First-principles data

Formula; Space group; Case; Method; Remark; Result
unsupported (110) nanosheet comprising 6 cationic layers of t-ZrO₂ (P42/nmc); -; planes indexed in a 3.6 × 3.6 × 5.2 Å lattice, strained by -1.5% along both in-plane axes, bare surfaces; r²SCAN+rVV10; "this method missed its lab check; it may have no barrier to the lower form; only metastable"; "(d_1,2 − d_bulk)/d_bulk for cation planes numbered from the surface (mean over both sides of the slab) 2.6 %; (d_2,3 − d_bulk)/d_bulk for cation planes numbered from the surface (mean over both sides of the slab) 1.1 %; (d_3,4 − d_bulk)/d_bulk for cation planes numbered from the surface (mean over both sides of the slab) 0.7 %"
reaction cyclo[CH2CH2CH2CH2CH]* → cyclo[CH2CH2CH2CHCH]* + H* on N-terminated ε-TaN(10-11); -; -; RPBE//rev-vdW-DF2; not checked against measurements; ΔE_rxn (species adsorbed separately) -0.55 eV
ZB GaAs; -; lithium at an interstitial site (Liᵢ), defects of charge +1 at 1×10²⁰ cm⁻³, 300 K, single-mode relaxation time approximation, no scattering by free electrons or holes; HSE06 (partly with r²SCAN force constants) + T-matrix and Boltzmann transport; "the same calculation in r2SCAN missed its lab check on dopants that give free carriers; the defect's scattering is probably a little low"; "frequency at which the cumulative κ_L reaches 50% of its total 1.6 THz; phonon mean free path at 50% cumulative thermal conductivity 270 nm"
α-quartz SiO₂; P3₂21; carbon-on-oxygen substitution neighboring a carbon-on-oxygen substitution (CO–CO), charge -1, spin 1/2, about C1 symmetry, nucleus: Si with 3 O at 1.63 to 1.66 Å and 1 C at 1.81 Å, 1.81 Å from the atom with the most spin; hybrid DFT (HSE06); -; "N↑ − N↓ in the atom's Voronoi cell 0.046 electrons; integrated s spin density inside the atomic PAW sphere -0.001 electrons; p contribution to the site's PAW-sphere spin magnetisation 0.008 electrons; N_d↑ − N_d↓ in the atom's PAW sphere 0.013 electrons"
amorphous InGaZnO₄ cooled from the melt at 270 K/ps; -; "O atom (bonded to 1 In, 1 Ga and 1 Zn; 2.58 Å from the defect) at an O vacancy holding one H (charge +1; as H on metal; the missing O was bonded to 2 In and 2 Zn; nearest metals Zn at 1.8 Å, Zn at 1.8 Å, In at 2.6 Å, In at 2.7 Å and Ga at 2.8 Å)"; LAK on r²SCAN geometries; "such values missed their lab check; a learned potential made the glass; the sign means little, as η is near 1"; ¹⁷O quadrupolar coupling constant C_Q 4.91 MHz
an adlayer of CO on Ni-terminated δ-Ni2Si(100) (axes b < a < c); -; 1.05 nm² cell; optB88-vdW//rev-vdW-DF2; "not checked against measurements; at best metastable in rev-vdW-DF2; a forced packing, past saturation"; integral adsorption energy per adsorbate at 15.3 nm⁻² (negative if bound) -0.58 eV
one Al atom on free-standing monolayer 1T-PtS2 with two S vacancies, one in each face and as close as they can be; -; at the transition state for passing through; r²SCAN+rVV10; -; "perpendicular distance from the mid-plane of the sheet 1.05 Å; Bader charge of Al 1.96 e; Hirshfeld magnetic moment of Al 0.01 Bohr magnetons; net magnetic moment (spin) 1 Bohr magnetons; shortest Al–Pt distance d_min 2.29 Å; sheet distortion energy (E_dist) 1.56 eV"
a-Si₄O₅N₂; -; reaction Si-N + H2O → Si-OH + H-N of one molecule with one Si-N bond, one representative 1.73 Å bond, attacked Si coordinated by 2 O and 2 N, leaving N by 3 Si at 131° and 131° to that bond; r²SCAN+rVV10; "this method missed its lab check on reaction energies; a learned potential made the glass; the attacked bond doesn't fully break"; "Gibbs energy of reaction Δ_rG (25 °C, all partial pressures 1 bar) 0.79 eV; Gibbs energy of reaction Δ_rG (400 °C, all partial pressures 1 bar) 1.43 eV; Gibbs energy of reaction Δ_rG (900 °C, all partial pressures 1 bar) 2.25 eV"
gaseous AlMe3(NHMe2); -; name: (dimethylamine)trimethylaluminium; ωB97X-D3(BJ); -; "net Hirshfeld charge on the Al atom 0.42 e; charge per CH3 ligand (Hirshfeld) -0.25 e; Hirshfeld charge on the dimethylamine ligand 0.33 e"
amorphous In-Ga-Zn oxide (In:Ga:Zn = 1:2:1); -; Zn atom (bonded to 5 O at 1.88 to 2.48 Å), defect-free, quenched sample 1; r²SCAN with semicore states; "such values missed their lab check; a learned potential made the glass"; C_Q(⁶⁷Zn) 32.9 MHz
the gas-phase dissociative electron attachment e⁻ + AlCpCl2 → AlCpCl⁻ (rearranged) + Cl; -; -; ωB97M-V//ωB97X-D3(BJ); not checked against measurements; thermochemical threshold at 0 K 2.98 eV
Sc in place of one Mo atom 2.1 Å below the Mo(110) surface; -; -; rev-vdW-DF2; this method missed its lab check on pure metals; "formation energy of substitutional Sc on the Mo site (referenced to the elemental solids) -0.16 eV; segregation energy relative to the equivalent site 4.4 Å below the surface (negative if this site is favored) 0.08 eV"
SnO₂ (P42/mnm) at a substitutional Mo doping level of 8.6×10²⁰/cm³ (3.12% of Sn positions); -; periodic charge-neutral doping, pristine r2SCAN lattice constants, SOC not included; TASK on r²SCAN geometries; not checked against measurements; "mean energy of the majority-spin Mo d level in the conduction band (above the valence band edge) 3.05 eV; bottom of the majority-spin Mo d level in the conduction band (above the valence band edge) 3.04 eV; top of the majority-spin Mo d level in the conduction band (above the valence band edge) 3.05 eV; filling of the majority-spin Mo d level in the conduction band 0.0 %; share on Mo of the majority-spin Mo d level in the conduction band 77 %"
alpha-GaN; -; lithium-on-gallium substitution neighboring a nitrogen vacancy (LiGa–VN), M_tot = 1 μ_B at q = 0, M_tot = 0 μ_B at q = -1, metastable state at q = -1; DD-r²SCAN; "one charge is never the lowest (negative U); from an extrapolated curve; such barriers missed their lab check, and real ones can be far lower"; classical hole trapping barrier from configuration-coordinate potential energy curves, defect charge -1 before capture 0.12 eV
TiF₄/Al₃Ti(110) (Al-terminated); -; -; rev-vdW-DF2; this method missed its lab check; "binding energy to the surface (negative if bound) -2.34 eV; formation energy referenced to solid Ti and gas-phase HF and H₂ -8.04 eV"
a 4-atom Mn cluster on bare TiN(100); -; unreacted with the surface; RPBE; the same calculation in r2SCAN+rVV10 missed its lab check; energy of the heaped or upright form less the flat-lying form 0.04 eV
interstitial H in a non-crystalline In-Ga-Zn mixed oxide (In:Ga:Zn = 2:1:3 by moles of metal); -; realization no. 3 of the 162-atom cell; HSE06 + transition-state theory with r²SCAN prefactors; "a learned potential made the glass; the activation energy is too high, to judge by measurements"; "activation energy of the defect's diffusivity at charge +1, 100 to 400 °C 1.20 eV; log10 of the diffusion pre-exponential factor D_0 in cm²/s, charge state +1, 100 to 400 °C -1.2"
second intermediate in the aqueous cleavage of the Si-O bond of Si(OSiH3)2F-OSiH3 (a cluster model of SiO2) by H3PO4 with H3O⁺; -; "3 further explicit waters, etchant at 1 mol/L, its parts already together, associative path; at this point: adduct"; B3LYP-D4/C-PCM; -; Si(central)–O(leaving) bond length 1.893 Å
gas-phase dissociative electron attachment e⁻ + Nb(NtBu)(NEt2) → Nb(NtBu) + NEt2⁻; -; -; PBE0-D3(BJ)//ωB97X-D3(BJ); "not checked against measurements; a ground state's spin is unsure"; thermochemical threshold at 0 K 2.57 eV
the aqueous half-reaction [RuF(OH)3(H2O)2] + H⁺ + e⁻ ⇌ [RuF(OH)2(H2O)3]; -; -; LC-ωPBE-D3(BJ)/SMD//B3LYP-D4 with no outer waters; "the same calculation in ωB97M-V/SMD missed its lab check; the method's mean absolute error on like measurements is 0.44 V"; standard reduction potential vs. SHE 0.63 V
amorphous 2:1:1 indium-gallium-zinc oxide; -; "Ga atom (bonded to 5 O; 3.74 Å from the defect) at an O vacancy holding one H (charge -1; as H on metal; the missing O was bonded to 2 Ga and 1 Zn; nearest metals Ga at 1.7 Å, Ga at 1.9 Å, Zn at 2.4 Å, Ga at 2.6 Å and Ga at 3.7 Å)"; DFT (r2SCAN); "such values missed their lab check; a learned potential made the glass; the structure isn't a minimum in HSE06; metals trap two of the electrons, and in HSE06 such forms are almost never as stable as charge +1"; "⁷¹Ga NMR quadrupolar coupling parameter C_Q 6.3 MHz; quadrupole asymmetry parameter η 0.81"
V_O with added H near the a-HfO₂/a-SiO₂ interface; -; a-HfO₂ side of interface 1, d = 0.3 Å; hybrid DFT (HSE06); one site in one model; "spin-only total magnetic moment of the supercell, charge state 0 1 Bohr magnetons; shortest interatomic distance from the H atom to a bonded neighbour, Si, charge state 0 1.501 Å; q_IAO(H), charge state 0 -0.21 e; peak single-atom spin from Hirshfeld population analysis, on Hf, in the 0 charge state 0.32 Bohr magnetons"
wurtzite Al₀.₇₅Sc₀.₂₅N with 16.7% Y on the cation sublattice; -; (0001) film, +3% biaxial strain, one Al₂₈Sc₁₂Y₈N₄₈ SQS, single-domain; DFT-LDA; the same calculation in r2SCAN+rVV10 missed its lab check; effective thin-film piezoelectric coefficient d33,f (substrate-clamped, along the surface normal) 32.46 pm/V
pristine W(110); -; "reaction MoCl5 → MoCl4* + Cl* at a full inhibitor layer of butanethiol (bound by BuSH → C4H9* + S* + ½ H2; 2.7 per nm²), 1.48 nm² of surface per supercell"; optB88-vdW//r²SCAN+rVV10; "not checked against measurements; its electronic state is in doubt; the inhibitors move aside, over an unknown barrier"; "transition-state energy relative to the separated reactants -4.24 eV; E_TS − E_IS, with the adsorbed state as initial state (IS) 0.18 eV; change in transition-state energy on inhibition, inhibited minus uninhibited, most favourable site on each surface 1.75 eV"